First-principles data

Nb$_{6}$VAl [Cmmm]; r2SCAN meta-GGA; magnitude of the Al quadrupole coupling constant: 3.56 MHz; highest Al NQR frequency: 1.07 MHz
LaMg$_{4}$Sn$_{2}$ [P4$_{2}$/mnm]; r2SCAN meta-GGA; magnitude of the Mg quadrupole coupling constant: 1.55 MHz; highest Mg NQR frequency: 0.456 MHz; V$_{zz}$(Sn): 8.73 ×10²¹ V/m²; EFG asymmetry parameter η at the Sn site: 0.13
Ni$_{6}$InBi [P4/mmm]; r2SCAN meta-GGA; magnitude of the Bi quadrupole coupling constant: 47.5 MHz; highest Bi NQR frequency: 7.92 MHz
Sr$_{2}$Au$_{4}$In$_{2}$Al [I4/mmm]; r2SCAN meta-GGA; magnitude of the Al quadrupole coupling constant: 11.4 MHz; highest Al NQR frequency: 3.41 MHz
KBaScF$_{6}$ [P$\bar{3}$1c]; r2SCAN meta-GGA; magnitude of the Ba quadrupole coupling constant: 31.2 MHz; highest Ba NQR frequency: 15.6 MHz; V$_{zz}$(Sc): 0.70 ×10²¹ V/m²; EFG asymmetry parameter η at the Sc site: 0.00; magnitude of the Sc quadrupole coupling constant: 3.72 MHz; highest Sc NQR frequency: 0.797 MHz
LaRhCuGa$_{2}$ [I$\bar{4}$m2]; r2SCAN meta-GGA; magnitude of the Cu quadrupole coupling constant: 6.16 MHz; highest Cu NQR frequency: 3.08 MHz; V$_{zz}$(Ga): -3.48 ×10²¹ V/m²; EFG asymmetry parameter η at the Ga site: 0.72; magnitude of the Ga quadrupole coupling constant: 14.4 MHz; highest Ga NQR frequency: 7.80 MHz
Sr2MnPt4Ga3 [P-4m2]; r2SCAN meta-GGA; magnitude of the Mn quadrupole coupling constant: 13.4 MHz; highest Mn NQR frequency: 4.01 MHz
Nd$_{2}$MgNi$_{2}$ [P4/mbm]; r2SCAN meta-GGA; magnitude of the Ni quadrupole coupling constant: 14.3 MHz; highest Ni NQR frequency: 7.16 MHz